Calculated properties

r2SCAN meta-GGA run on InGaZnO₄ in the amorphous state, O atom (bonded to 1 In, 1 Ga and 1 Zn; 2.82 Å from the defect) at an O vacancy (charge 0; the missing O was bonded to 2 In and 1 Ga; nearest metals In at 1.4 Å, Ga at 1.7 Å, In at 2.2 Å, Ga at 3.7 Å and Ga at 3.7 Å) (remark: not checked against measurements; a learned potential made the glass; with the core hole its sign may differ) finished: initial-state O 1s core-level shift (CLS) from the mean O binding energy in the defect-free film = -0.46 eV, initial-state O 1s core-level shift (CLS) from the same atom's binding energy in the pristine structure = 0.08 eV
HSE06//r2SCAN+rVV10 run on HF-modified α-MoO₃(010) (3.1 molecules/nm² adsorbed on the bare surface), 1.29 nm² slab cell (remark: the slab may be too thin) finished: HOMO level of the slab's upper half relative to vacuum = -9.66 eV, LUMO energy of the top half of the slab with respect to the vacuum level = -6.39 eV
LAK on r2SCAN geometries run on InGaZnO₄ (R3m) containing 1.4×10²¹ cm⁻³ of Ge_In defects (11.1% of In sites), crystal with separate Ga and Zn layers, neutral dopants in a periodic supercell, undoped r2SCAN lattice parameters, without SOC (remark: not checked against measurements) finished: electron–dopant scattering potential (rms matrix element × cell volume) for states 0.73 Å⁻¹ apart and 1.51 eV from the band edge = 14 eV Å³
LAK on r2SCAN geometries run on a-InGaZnO (In:Ga:Zn = 2:1:2), 28 In atoms, undefected host, quenched structure no. 4 (remark: such values missed their lab check, which had only other elements; a learned potential made the glass) finished: average magnitude of the ¹¹⁵In quadrupole coupling constant C_Q over all In atoms = 189 MHz, mean indium-115 quadrupolar coupling magnitude C_Q for the 14 atoms with 5 oxygen nearest neighbours = 199 MHz, mean indium-115 quadrupolar coupling magnitude C_Q for the 13 atoms with 6 oxygen nearest neighbours = 179 MHz
rev-vdW-DF2 run on the reaction WO2I* → WOI* + O* on W(110) (remark: the saddle has no imaginary mode on a rigid slab) finished: W-O separation at the saddle point for the dissociating bond = 2.19 Å, transition-state net Bader charge of the adsorbate = -1.63 e, ΔZPE‡ (forward) = -0.01 eV
r2SCAN+rVV10 run on hydroxylated α-Al2O3(0001), with 15.3 bridging OH per nm², C atom (bonded to 3 H and Ga) of intact adsorbed GaMe, coverage 0.73 per nm² finished: min. C-H bond distance = 1.09 Å, largest bond length d(C–H) = 1.10 Å, C-Ga bond distance = 2.04 Å, height relative to the topmost heavy atom of the surface before adsorption = 2.8 Å
TASK on r2SCAN geometries run on tungsten-doped SnO₂ (P42/mnm) with [W_Sn] = 8.6×10²⁰ cm⁻³ (3.12% of that sublattice), neutral dopants in a periodic supercell, undoped r2SCAN lattice parameters, without SOC (remark: the same calculation in HSE06 missed its lab check; dopant states pin the Fermi level, so the carrier count is an estimate) finished: ΔEBM (pristine host, rigid-band model, equal electron density) = 0.908 eV, electron optical mass (pristine host, rigid-band model, same carrier concentration) = 0.353 m_e, bare plasma frequency ωp of the pristine host under rigid-band n-type doping to the same carrier density = 1.43 eV
r2SCAN meta-GGA run on ScAl7N8 in Cm, Zr on Sc's site, an ordered alloy finished: no. of unpaired electrons for defect charge +1 = 0.0, no. of unpaired electrons for defect charge 0 = 1
ωB97M-V/SMD//B3LYP-D4 run on the aqueous cleavage of the Si-N bond of Si(NH2)3-NHSiH3 (a cluster model of silicon nitride) by HF2⁻, 3 further explicit waters, etchant at 1 mol/L, associative path (remark: this method missed its lab check) finished: E_elec(RC) rel. to isolated reactants = -48.4 kJ mol⁻¹, electronic energy of the Si–F bond-forming first transition state with respect to the separated reactants = -49.6 kJ mol⁻¹, first-intermediate (adduct) electronic energy relative to the free reactants = -108.8 kJ mol⁻¹, Eel(TS2, H transfer) − Eel(separated reactants) = -40.4 kJ mol⁻¹, electronic energy of the second intermediate (adduct) relative to the isolated reactants = -40.6 kJ mol⁻¹, electronic energy of TS3 (H transfer) relative to the separated reactants = -32.3 kJ mol⁻¹
DFT (PBEsol) run on Pt₅HgP in No. 123, crystal structure from r2SCAN finished: a-axis ρ₀λ figure of merit in the constant-mean-free-path approximation = 15.0 ×10⁻¹⁶ Ω m², (ρ₀λ)_c, constant mean free path = 15.3 ×10⁻¹⁶ Ω m², ρλ (constant λ, from direction-averaged σ) = 15.1 ×10⁻¹⁶ Ω m²
LAK + Boltzmann transport with a constant mean free path run on Sr₅Sn₃ in No. 140, crystal structure from r2SCAN (remark: the same calculation in r2SCAN missed its lab check; the structure isn't fully relaxed; its Fermi surface is small, so slight doping could change this greatly) finished: Hall carrier density at 295 K from the absolute value of the average Hall coefficient = 0.0607 ×10²² cm⁻³, Hall mobility at 295 K divided by the mean free path in nm = 2.97 cm²/(V s)
harmonic transition-state theory on optB88-vdW//rev-vdW-DF2 run on splitting of Al(CH₃)I* into AlI* and CH₃* on the Al₃Ta(110) surface with aluminum as the outermost layer (remark: the same calculation in rev-vdW-DF2 missed its lab check on barriers; the surface itself rearranges; the saddle has no imaginary mode on a rigid slab) finished: log₁₀(k_−1/s⁻¹), reverse step, per site with θ = 1 for each reacting adsorbate, T = 300 °C = 9.8